Simulation summary

Calculations on an ordered alloy with Sc on 1 of 8 Ti sites in TiN (Fm-3m) (neutral Ti7ScN8 cell of symmetry Fm-3m) with r2SCAN (remark: good to about 1 Å³) yield a volume change per Sc atom (from the pure host) of 3.1 Å³.